Computed values

r2SCAN gives orthorhombic Ca2MgP2 (calcium magnesium phosphide) (Cmc21, No. 36) an average on-site force constant of Ca of 77 N/m, an average on-site force constant of Mg of 108 N/m and an average on-site force constant of P of 108 N/m.
r2SCAN predicts that Cu2CdSiSeS3 (Cm) has an ε_∞ of 7.16, an ionic contribution to the dielectric constant of 2.76, an index of refraction of 2.68, a refractive index anisotropy (Δn) of 0.051, a sub-gap reflectivity R of 0.208 and a high-frequency polarizability α_∞ of 25.5 Å³ per formula unit.
r2SCAN predicts that rhombohedral Ba2MgB6O12 (R-3, No. 148) has a u_rms of Ba along c at 298 K of 0.099 Å, a u_rms of Ba perpendicular to c at 298 K of 0.086 Å, a u_rms of Mg along c at 298 K of 0.094 Å, a u_rms of Mg perpendicular to c at 298 K of 0.082 Å, a u_rms of B along c at 298 K of 0.105 Å and a u_rms of B perpendicular to c at 298 K of 0.078 Å.
HSE06 + spin-orbit coupling predicts that electrons in CuAlSeS (I212121) has a S at carrier concentration 1e+18 cm⁻³ and T = 300 K of -308 uV/K, a S at carrier concentration 1e+19 cm⁻³ and T = 300 K of -132 uV/K and a S at carrier concentration 1e+20 cm⁻³ and T = 300 K of -56 uV/K.